First-principles data

| Crystal | Method | Remark | Result |
|---|---|---|---|
| the reaction CHCCHCHCHO* → CHCCHCHCO* + H* on Mo(110) | harmonic transition-state theory on optB88-vdW//rev-vdW-DF2 | the same calculation in rev-vdW-DF2 missed its lab check on barriers | log10 of the forward rate constant in s⁻¹ (200 °C) 11.1; log10 of the forward rate constant in s⁻¹ (300 °C) 11.5; log10 of the forward rate constant in s⁻¹ (400 °C) 11.8; log10 of the backward rate constant in s⁻¹ (300 °C, per site at unit coverages) 5.1; log10 of the reaction probability per collision from the gas (300 °C) 0.0 |
| bond scission of adsorbed CH3C(C)CHC(CH3)CHO that gives CH3C(C)CC(CH3)CHO* and H* on ruthenium (10-11) | harmonic transition-state theory on RPBE//rev-vdW-DF2 | - | log10 of the forward rate constant in s⁻¹ (200 °C) 7.2; log10 of the forward rate constant in s⁻¹ (300 °C) 8.3; log10 of the forward rate constant in s⁻¹ (400 °C) 9.0; log10 of the backward rate constant in s⁻¹ (300 °C, per site at unit coverages) 4.7 |